When rhombohedral CaMgIn4S8 (calcium magnesium indium sulfide) (No. 160) is calculated with r2SCAN, the elastic constant (C11) is 101 GPa, the elastic constant (C12) is 57.0 GPa, the elastic constant (C13) is 47.5 GPa, the elastic constant (C33) is 96.4 GPa, the elastic constant (C44) is 14.6 GPa and the elastic constant (C14) is 10.2 GPa.

We ran r2SCAN+rVV10 on Cu2MgGeTe4 (I-42m) and found that its elastic constant (C11) is 71.1 GPa, its elastic constant (C12) is 44.8 GPa, its elastic constant (C13) is 43.3 GPa, its elastic constant (C33) is 68.7 GPa, its elastic constant (C44) is 28.8 GPa and its elastic constant (C66) is 30.7 GPa.

We ran r2SCAN+rVV10 on rhombohedral Y2N (yttrium nitride) (No. 166) and found that its elastic constant (C11) is 194 GPa, its elastic constant (C12) is 47.8 GPa, its elastic constant (C13) is 26.9 GPa, its elastic constant (C33) is 154 GPa, its elastic constant (C44) is 8.9 GPa and its elastic constant (C14) is -11.4 GPa.

We ran r2SCAN+rVV10 on monoclinic Na2Tl2P2S6 (No. 12) and found that its elastic constant (C46) is -0.1 GPa.

We ran r2SCAN on orthorhombic Sr3InGaSi2 (strontium indium gallium silicide) (No. 44) and found that its elastic constant (C44) is 26.7 GPa, its elastic constant (C55) is 30.6 GPa and its elastic constant (C66) is 35.3 GPa.

When monoclinic MnFe2SnC (manganese iron tin carbide) (No. 12) is calculated with r2SCAN, the elastic constant (C46) is 9.6 GPa.

When cubic La4PS3 (No. 221) is calculated with r2SCAN+rVV10, the elastic constant (C11) is 206 GPa, the elastic constant (C12) is 25.4 GPa and the elastic constant (C44) is 29.6 GPa.

We ran r2SCAN on baddeleyite (zirconium dioxide) and found that its elastic constant (C11) is 320 GPa, its elastic constant (C12) is 175 GPa, its elastic constant (C13) is 88.1 GPa, its elastic constant (C22) is 397 GPa, its elastic constant (C23) is 165 GPa and its elastic constant (C33) is 249 GPa.

We ran r2SCAN+rVV10 on monoclinic La4BiAs2Te (No. 10) and found that its elastic constant (C46) is 20.5 GPa.

We ran r2SCAN on triclinic Cu2PO4 (No. 2) and found that its elastic constant (C11) is 274 GPa, its elastic constant (C12) is 67.5 GPa, its elastic constant (C13) is 43.5 GPa, its elastic constant (C22) is 132 GPa, its elastic constant (C23) is 49.1 GPa and its elastic constant (C33) is 123 GPa.

We ran r2SCAN on tetragonal La2Ag3AuZn4 intermetallic (No. 115) (remark: elastically unstable) and found that its elastic constant (C11) is 94.7 GPa, its elastic constant (C12) is 64.8 GPa, its elastic constant (C13) is 75.8 GPa, its elastic constant (C33) is 87.1 GPa, its elastic constant (C44) is 2.9 GPa and its elastic constant (C66) is -9.0 GPa.

We ran r2SCAN+rVV10 on orthorhombic BaSb2Te4 (No. 63) and found that its elastic constant (C11) is 71.1 GPa, its elastic constant (C12) is 32.8 GPa, its elastic constant (C13) is 26.0 GPa, its elastic constant (C22) is 52.0 GPa, its elastic constant (C23) is 37.2 GPa and its elastic constant (C33) is 57.0 GPa.

When tetragonal PdCu2Ag intermetallic (No. 123) is calculated with r2SCAN, the elastic constant (C11) is 205 GPa, the elastic constant (C12) is 108 GPa, the elastic constant (C13) is 140 GPa, the elastic constant (C33) is 159 GPa, the elastic constant (C44) is 79.8 GPa and the elastic constant (C66) is 58.9 GPa.

When M-LiTa3O8 is calculated with r2SCAN, the elastic constant (C44) is 73.5 GPa, the elastic constant (C55) is 77.9 GPa, the elastic constant (C66) is 66.5 GPa, the elastic constant (C15) is 9.7 GPa, the elastic constant (C25) is 9.2 GPa and the elastic constant (C35) is 10.6 GPa.

We ran r2SCAN on monoclinic Mg2RhGe2 (magnesium rhodium germanide) (No. 12) and found that its elastic constant (C46) is 6.7 GPa.

When La3SnO (Imm2) is calculated with r2SCAN+rVV10, the elastic constant (C44) is 17.0 GPa, the elastic constant (C55) is 26.2 GPa and the elastic constant (C66) is 45.3 GPa.

We ran r2SCAN on monoclinic Mn4Ni4GeSi3 (No. 6) and found that its elastic constant (C11) is 203 GPa, its elastic constant (C12) is 115 GPa, its elastic constant (C13) is 85.4 GPa, its elastic constant (C22) is 209 GPa, its elastic constant (C23) is 110 GPa and its elastic constant (C33) is 297 GPa.

When cubic TaCu4Au intermetallic (No. 216) is calculated with r2SCAN, the elastic constant (C11) is 308 GPa, the elastic constant (C12) is 142 GPa and the elastic constant (C44) is 101 GPa.

When monoclinic AgCr5S8 (silver chromium sulfide) (No. 11) is calculated with r2SCAN, the elastic constant (C11) is 125 GPa, the elastic constant (C12) is 32.2 GPa, the elastic constant (C13) is 34.8 GPa, the elastic constant (C22) is 151 GPa, the elastic constant (C23) is 39.1 GPa and the elastic constant (C33) is 113 GPa.

When monoclinic La6As2TeS3 (No. 12) is calculated with r2SCAN+rVV10, the elastic constant (C46) is -12.1 GPa.

When tetragonal BaAuIn2Sn intermetallic (No. 107) is calculated with r2SCAN, the elastic constant (C11) is 71.8 GPa, the elastic constant (C12) is 36.3 GPa, the elastic constant (C13) is 43.8 GPa, the elastic constant (C33) is 74.9 GPa, the elastic constant (C44) is 26.7 GPa and the elastic constant (C66) is 26.1 GPa.

We ran r2SCAN+rVV10 on orthorhombic C18H10FeN6Ni (No. 58) and found that its elastic constant (C44) is 2.1 GPa, its elastic constant (C55) is 56.4 GPa and its elastic constant (C66) is 2.8 GPa.

When hexagonal CaNi3PdB (calcium nickel palladium boride) (No. 191) is calculated with r2SCAN, the elastic constant (C11) is 226 GPa, the elastic constant (C12) is 94.8 GPa, the elastic constant (C13) is 98.0 GPa, the elastic constant (C33) is 282 GPa and the elastic constant (C44) is 53.2 GPa.

When Zr9TiIn2 (P4/mmm) is calculated with r2SCAN, the elastic constant (C11) is 136 GPa, the elastic constant (C12) is 82.7 GPa, the elastic constant (C13) is 77.0 GPa, the elastic constant (C33) is 144 GPa, the elastic constant (C44) is 66.3 GPa and the elastic constant (C66) is 71.5 GPa.

We ran r2SCAN on hexagonal MgTi5Ga3 intermetallic (No. 193) and found that its elastic constant (C11) is 226 GPa, its elastic constant (C12) is 89.3 GPa, its elastic constant (C13) is 41.4 GPa, its elastic constant (C33) is 239 GPa and its elastic constant (C44) is 67.6 GPa.

We ran r2SCAN on tetragonal La2MgPd2 intermetallic (No. 127) and found that its elastic constant (C11) is 80.6 GPa, its elastic constant (C12) is 52.1 GPa, its elastic constant (C13) is 57.6 GPa, its elastic constant (C33) is 99.4 GPa, its elastic constant (C44) is 29.6 GPa and its elastic constant (C66) is 28.8 GPa.

We ran r2SCAN+rVV10 on triclinic C16H14Cu2I2S2 (No. 2) and found that its elastic constant (C44) is 3.7 GPa, its elastic constant (C55) is 5.3 GPa, its elastic constant (C66) is 9.1 GPa, its elastic constant (C14) is -1.1 GPa, its elastic constant (C15) is 0.4 GPa and its elastic constant (C16) is -0.2 GPa.

We ran r2SCAN on tetragonal Sc5Rh4In intermetallic (No. 123) and found that its elastic constant (C11) is 207 GPa, its elastic constant (C12) is 67.1 GPa, its elastic constant (C13) is 112 GPa, its elastic constant (C33) is 96.3 GPa, its elastic constant (C44) is 56.8 GPa and its elastic constant (C66) is 51.1 GPa.

When chalcopyrite cadmium silicon arsenide is calculated with r2SCAN, the elastic constant (C11) is 105 GPa, the elastic constant (C12) is 49.5 GPa, the elastic constant (C13) is 54.9 GPa, the elastic constant (C33) is 88.6 GPa, the elastic constant (C44) is 47.6 GPa and the elastic constant (C66) is 43.5 GPa.

We ran r2SCAN on TaFeCoPt (Pmmm) and found that its elastic constant (C11) is 325 GPa, its elastic constant (C12) is 169 GPa, its elastic constant (C13) is 190 GPa, its elastic constant (C22) is 425 GPa, its elastic constant (C23) is 174 GPa and its elastic constant (C33) is 357 GPa.

We ran r2SCAN+rVV10 on monoclinic Ca2LaYTe4 (calcium lanthanum yttrium telluride) (No. 10) and found that its elastic constant (C46) is 19.2 GPa.

When NbIrGe (Pnma) is calculated with r2SCAN, the elastic constant (C11) is 345 GPa, the elastic constant (C12) is 189 GPa, the elastic constant (C13) is 161 GPa, the elastic constant (C22) is 333 GPa, the elastic constant (C23) is 190 GPa and the elastic constant (C33) is 430 GPa.